Simulation summary

We ran LDA on r2SCAN+rVV10 geometries on an isolated slab with 5 metal-atom layers built from bulk P21/c HfO2 in the (111) orientation (H2O adsorbed on both faces, 3 per 49 Å² on each) (remark: the same calculation in r2SCAN+rVV10 missed its lab check) and found that its surface energy (mean of both faces, relative to the crystal and free H2O at 0 K) is -0.21 J/m² and its energy change from the bare film (per H2O taken up, negative if favorable) is -1.875 eV.
We ran PBEsol on r2SCAN+rVV10 geometries on an unsupported (111) nanosheet comprising 8 cationic layers of orthorhombic Pca21-Hf0.5Zr0.5O2 (c as the polar axis, Hf and Zr alternating plane by plane, 45 Å² slab cell with 1 × (F replacing O on its negative face plus F⁻ added on its positive face)) (remark: not checked against measurements) and found that its surface energy (mean of both faces, relative to the crystal and free HF and H2O at 0 K) is 0.81 J/m², its energy relative to the bulk monoclinic (P21/c) phase and free HF and H2O at 0 K is 198.7 meV per cation, its energy of the crystal that it was cut from relative to the bulk monoclinic (P21/c) phase is 55.2 meV per cation, its energy change from the bare film (per pair of charges put on the faces, taking up HF and giving off H2O, negative if favorable) is -3.560 eV and its vacuum level at the polarization's positive face minus that at its negative face is 0.63 eV.
When a free-standing ZrO2 slab (parent phase: antipolar orthorhombic Pbca, orientation: (010), cation layers: 6) (indexed with a = 10.1 Å, b = 5.3 Å, c = 5.1 Å, coverage of 5 H2O per 51 Å² on each surface) is calculated with r2SCAN+rVV10 (remark: this method missed its lab check), the surface energy (mean of both faces, relative to the crystal and free H2O at 0 K) is -0.27 J/m² and the energy change from the bare film (per H2O taken up, negative if favorable) is -1.437 eV.
When a free-standing (001) film of 6 cation layers cut from brookite (Pbca) TiO2 (indexed on a 9.2 × 5.4 × 5.1 Å cell, with 2 HCl taken up on each face per 50 Å² cell) is calculated with LDA on r2SCAN+rVV10 geometries (remark: not checked against measurements), the surface energy (mean of both faces, relative to the crystal and free HCl at 0 K) is 0.36 J/m² and the energy change from the bare film (per HCl taken up, negative if favorable) is -1.501 eV.
We ran r2SCAN+rVV10 on C2/m β-Ga2O3 as a free-standing (001) film of 6 cation layers (indexing cell 12.2 × 3.0 × 5.8 Å, surface cell 2×1, H2O coverage per face: 4 per 37 Å²) (remark: this method missed its lab check) and found that its surface energy (mean of both faces, relative to the crystal and free H2O at 0 K) is -0.84 J/m² and its energy change from the bare film (per H2O taken up, negative if favorable) is -1.574 eV.